Simulation summary

Q: What does PBEsol on rescaled r²SCAN geometries give for an unsupported 0.92-nm-thick nanosheet with (111) faces, made of Al (Fm-3m) (4 monolayers) (remark: this method missed its lab check on elements' work functions)?
A: The work function Φ is 4.11 eV.

Task: estimate the r²SCAN result for the tetragonal P42/nmc phase of ZrO2 with Si on 3.12% of the cation sublattice and charge-uncompensated vacancies on 3.12% of the O sublattice (cell and ions relaxed to zero stress, single Zr31SiO62 SQS cell) (remark: not checked against measurements).
Answer: smallest pseudocubic lattice constant 5.080 angstrom, bpc (apc ≤ bpc ≤ cpc) 5.082 angstrom and largest of the three pseudocubic cell lengths 5.194 angstrom

Task: estimate the HSE06 band edges on the r²SCAN+rVV10 line-up result for a wurtzite Zn0.67Mg0.33O(0001) film sandwiched between N-terminated NbN(111) electrodes under short-circuit conditions (8 cation layers thick, ordered alloy with minority cations in zigzag chains, rock-salt NbN strained to match the film, abrupt interfaces, single domain) (remark: this method missed its lab check; an electrode reconstructed; a band edge is near the Fermi level in r2SCAN+rVV10, so carriers may spill into the film).
Answer: electron barrier height for polarization directed away from the interface 0.46 eV, electron barrier height for polarization directed toward the interface 0.67 eV, hole barrier Φh at the interface with negative bound polarization charge 3.00 eV and φBp at the interface where P points from the film into the electrode 2.79 eV

Q: What does HSE06 (partly with r²SCAN force constants) + T-matrix and Boltzmann transport give for an In-on-Si substitution in beta-Si3N4 (q = -3, In relaxed off-site to a vacancy–interstitial-like geometry, no electron–phonon scattering, defect density 1e20 cm⁻³, isotropic average) (remark: the same calculation in r2SCAN missed its lab check on dopants that give free carriers; the defect's scattering is probably a little low; this method makes the pure crystal's conductivity far too high)?
A: The 300 K thermal resistivity rise due to defects is 12 m K/kW.

Task: estimate the transition-state theory on ωB97M-V//r²SCAN+rVV10 result for the reaction Mo(CO)6 → Mo(CO)5* + CO at a full inhibitor layer of butanoic acid (bound by nPrCOOH + OH* → C4H7O2* + H2O; 3.4 per nm²) on non-crystalline SiO2 with 4.1 surface OH groups per square nanometer (A = 1.45 nm², P = 10 Pa) (remark: not checked against measurements; one patch of a glass that a learned potential made; the slab has a lower form; with estimated vibrations).
Answer: log10 of the net rate per site in s⁻¹ at 150 °C, for this reaction in the absence of competing ones -9.9, log10 of the net rate per site in s⁻¹ at 250 °C, for this reaction in the absence of competing ones -8.1 and log10 of the net rate per site in s⁻¹ at 350 °C, for this reaction in the absence of competing ones -6.9

Task: estimate the transition-state theory on rev-vdW-DF2//r²SCAN+rVV10 result for H2 adsorbed on (2×1)-O/W(110) with 1/2 ML of O at 3-fold sites (1.13 nm² periodic slab model) (remark: not checked against measurements).
Answer: 150 °C rate constant for desorption as the intact molecule, as log10(k/s⁻¹) 11.8, 250 °C rate constant for desorption as the intact molecule, as log10(k/s⁻¹) 11.8, 350 °C rate constant for desorption as the intact molecule, as log10(k/s⁻¹) 11.7 and 450 °C rate constant for desorption as the intact molecule, as log10(k/s⁻¹) 11.7

Task: estimate the r²SCAN result for S substituting for Si at the coincidence interface of tetragonal MoSi2(110) with Si-terminated 3C-SiC(111) (most stable site, one solute atom per 0.71 nm², matched at 4:9 surface cells, rotated by 0.1°, SiC strained by -2% and -2.3%) (remark: an idealized interface, with no sites tried inside the SiC).
Answer: solute-to-nearest-Si distance for the S solute 2.19 angstrom, solute-to-nearest-Mo distance for the S solute 2.57 angstrom, Bader partial charge of the S impurity atom -1.13 e and Voronoi atomic volume of segregated S 15.4 Å3

Q: What does r²SCAN give for an In atom (neighbours O at 2.02, 2.08, 2.15, 2.16 and 2.24 Å; nearest metal Ga at 3.35 Å; 3.83 Å from the defect) at an O vacancy (charge +1; the missing O was bonded to 1 In and 2 Ga; nearest metals Ga at 1.5 Å, Ga at 2.1 Å, In at 2.2 Å, Ga at 3.4 Å and Ga at 3.4 Å) in amorphous ternary oxide containing indium and gallium in a mole ratio of 1 to 2 (remark: a learned potential made the glass; this form is never the stable one in HSE06)?
A: The site-projected s spin magnetisation (PAW sphere) is 0.000 electrons, the α minus β p-electron population in the atom's PAW sphere is -0.001 electrons and the net spin of d character in the atom's projector augmented-wave sphere is 0.000 electrons.

Q: What does rev-vdW-DF2 give for an ordered monolayer of the thiol C18H38S (R-SH → RS* + H*, R = octadecyl, H* on a surface anion) on bare monoclinic WO3(001) (3.69 molecules per nm², 2 per cell) (remark: this kind of calculation missed its lab check; protons moved, so the layer isn't quite the equation's product)?
A: The ML thickness (top atom of uncoated substrate to top atom of film, leaving out H) is 15.6 angstrom.

Task: estimate the r²SCAN result for an O atom (bonded to 1 In, 1 Ga and 1 Zn; 3.29 Å from the defect) at an O vacancy holding one H (charge -1; as H on metal; the missing O was bonded to 2 In and 2 Zn; nearest metals Zn at 1.9 Å, In at 2.0 Å, In at 2.5 Å, Zn at 2.8 Å and In at 3.5 Å) in amorphous InGaZnO4 (cooled at 270 K/ps) (remark: such values missed their lab check; a learned potential made the glass; metals trap two of the electrons, and in HSE06 such forms are almost never as stable as charge +1; includes a lasting rearrangement of the glass).
Answer: oxygen-17 quadrupolar coupling C_Q 5.18 MHz and electric field gradient asymmetry parameter 0.70

Q: What does r²SCAN on r²SCAN+rVV10 geometries give for a free-standing (110) film of 6 cation layers cut from tetragonal (P42/nmc) ZrO2 (indexed on a 3.6 × 3.6 × 5.2 Å cell, with 1 NH3 taken up on each face per 26 Å² cell) (remark: not checked against measurements; it may have no barrier to the lower form; sensitive to the arrangement of H; only metastable)?
A: The absolute vacuum-level difference between the two surfaces is 0.05 eV.

Task: estimate the LAK on r²SCAN geometries result for a Zn atom (neighbours O at 1.96, 1.97 and 1.99 Å; H at 1.70 Å; nearest metal Ga at 2.98 Å; 1.7 Å from the defect) at an O vacancy holding two H (charge +2; as one H on metal and a hydroxyl; the missing O was bonded to 1 In, 1 Ga and 2 Zn; nearest metals Zn at 1.7 Å, Ga at 2.0 Å, Zn at 2.1 Å, In at 3.0 Å and Ga at 3.4 Å) in In-Ga-Zn oxide (amorphous, 3:1:2 metal atomic ratio) (remark: such values missed their lab check; a learned potential made the glass; includes a lasting rearrangement of the glass).
Answer: zinc-67 quadrupolar coupling C_Q -5.4 MHz and electric field gradient asymmetry parameter 0.58

Q: What does LAK on r²SCAN geometries give for an H atom (neighbours In at 1.85 Å (which has 4 O), In at 1.87 Å (4 O); nearest O at 2.94 and 2.96 Å) at an O vacancy holding two H (charge 0; as two H on metals; the missing O was bonded to 3 In; nearest metals In at 2.0 Å, In at 2.2 Å, In at 2.5 Å, Zn at 2.6 Å and In at 3.6 Å) in amorphous In-Ga-Zn oxide (In:Ga:Zn = 3:1:1) (remark: such values missed their lab check, which had only other elements; a learned potential made the glass)?
A: The ²H quadrupole coupling C_Q (eQV_zz/h) is 0.064 MHz and the electric field gradient asymmetry parameter is 0.30.

Q: What does transition-state theory on rev-vdW-DF2//r²SCAN+rVV10 give for the reaction Ru(tmm)(CO)3 → Ru(tmm)(CO)2* + CO (Ru(tmm)(CO)3 = tricarbonyl(trimethylenemethane)ruthenium) on Cu2O(100) surface bearing 5.6 bridging OH groups per nm², representing the native oxide of copper (A = 1.43 nm², P = 10 Pa) (remark: this method missed its lab check on sticking probabilities; the saddle may be that of another motion)?
A: The log10 of the net rate per site in s⁻¹ at 150 °C, for this reaction in the absence of competing ones is -12.9, the log10 of the net rate per site in s⁻¹ at 250 °C, for this reaction in the absence of competing ones is -10.7, the log10 of the net rate per site in s⁻¹ at 350 °C, for this reaction in the absence of competing ones is -9.2 and the log10 of the net rate per site in s⁻¹ at 450 °C, for this reaction in the absence of competing ones is -8.1.

Q: What does HSE06 on r²SCAN geometries give for an O atom (bonded to 2 In and 1 Zn; to 2 In and 2 Zn without the defect; 1.78 Å from the defect) at interstitial H (charge +1; as a hydroxyl; nearest metals Zn at 2.3 Å, In at 2.5 Å, Zn at 2.6 Å, In at 2.7 Å and Zn at 3.2 Å) in In-Ga-Zn oxide (amorphous, 1:1:2 metal atomic ratio) (remark: such values missed their lab check; a learned potential made the glass)?
A: The oxygen-17 quadrupolar coupling C_Q is 4.27 MHz.

Task: estimate the r²SCAN result for HfO2 (P2_1/c) (baddeleyite-type, a < b < c setting, β = 100°, fully relaxed uniaxial tension in the [001] direction).
Answer: energy relative to the unstrained structure at 7.8% tensile strain 50.9 meV/atom

Q: What does RPBE + transition-state theory with a kT/h prefactor give for a near-interface O vacancy in interface model 2 of SiO2 on Si(001) (5.0 Å into the amorphous SiO2 from interface 1, total charge 0, reaction: Si-Si + H2O → Si-OH + H-Si) (remark: one path at one site in one model; may include a change elsewhere in the stack; not checked against measurements)?
A: The log10 kf (kf in s⁻¹, ZPE-corrected) at 125 °C is -4.9, the log10 kf (kf in s⁻¹, ZPE-corrected) at 400 °C is 2.6, the base-10 logarithm of the reverse rate constant (s⁻¹) including zero-point energy at 125 °C is -19.7 and the base-10 logarithm of the reverse rate constant (s⁻¹) including zero-point energy at 400 °C is -6.1.

Q: What does PBE0-D3(BJ)//ωB97X-D3(BJ) give for dissociative ionization of gaseous CoH2Cl into CoHCl + H⁺ + 2 e⁻ by electron impact (remark: not checked against measurements; a ground state's spin is unsure; a species has a lower, rearranged form)?
A: The Eth (thermochemical, 0 K) is 14.09 eV.

Q: What does ωB97M-V//ωB97X-D3(BJ) give for the gas-phase dissociation MoCpH(CO)⁻ → MoH(CO) + Cp⁻ (remark: not checked against measurements; a ground state's spin is unsure)?
A: The dissociation energy D_0 is 3.45 eV.

Q: What does PBEsol on HSE06 geometries give for the O vacancy in alpha-quartz GeO2 (charge +1, spin 1/2, about C1 symmetry, nucleus: Ge with 4 O at 1.70 to 1.92 Å, part of the defect, 4.39 Å from the atom with the most spin) (remark: this charge is never the stable one; the isotropic part lacks core polarization)?
A: The isotropic ⁷³Ge hyperfine constant is -0.68 MHz and the ⁷³Ge anisotropic hf coupling A_aniso (A∥ = A_iso + 2A_aniso) is -0.04 MHz.

Q: What does r²SCAN give for an In atom (with a share of the trapped electrons; neighbours O at 2.08, 2.16, 2.24 and 2.35 Å; nearest metal Ga at 2.70 Å; 2.13 Å from the defect) at an O vacancy holding one H (charge -1; as H on metal; the missing O was bonded to 3 Ga; nearest metals Ga at 1.4 Å, In at 2.1 Å, Zn at 2.4 Å, Ga at 3.3 Å and Ga at 3.4 Å) in amorphous In-Ga-Zn oxide (In:Ga:Zn = 1:3:2) (remark: such values missed their lab check, which had only other elements; a learned potential made the glass; metals trap two of the electrons, and in HSE06 such forms are almost never as stable as charge +1)?
A: The ¹¹⁵In C_Q is -261 MHz and the electric field gradient asymmetry parameter is 0.32.

Q: What does r²SCAN+rVV10//PBE0-D3(BJ) give for the gas-phase reaction SiCl2(CH3)2 → SiClCH3 + CH3Cl (remark: not checked against measurements)?
A: The reaction enthalpy ΔrH at T = 298 K is 386.5 kJ mol⁻¹.

Task: estimate the ωB97M-V/C-PCM//B3LYP-D4 result for H3PO4-induced Si–O bond scission in Si(CH3)(OH)2–OH (low-k OSG cluster model) in water (extra explicit waters: 3, etchant: 1 M, mechanism: associative, path: alternative to the lowest found) (remark: this method missed its lab check).
Answer: maximum Gibbs energy rise from the reactants or any minimum to a later transition state at 25 °C 87.4 kJ mol⁻¹

Task: estimate the optB88-vdW//rev-vdW-DF2 result for the elementary step *RuF5 + *SiI3 → *RuF4 + *SiFI3 on the Ru–Si-terminated RuSi(110) surface (CsCl structure) (remark: this method puts whole depositions too far uphill).
Answer: energy of reaction with all species adsorbed separately 0.25 eV